DFT results

| Formula | Symmetry | Functional | Remark | Energy of mixing from Sc2Si2O7 and Sc2Ge2O7 in the Fd-3m structure [meV/atom] |
|---|---|---|---|---|
| Sc₂SiGeO₇ | Imma | LAK | doubtful: it includes the strain energy of another functional's geometry | 1.944 |
| Sc₄Si₃GeO₁₄ | R-3m | OFR2 | doubtful: it includes the strain energy of another functional's geometry | 1.824 |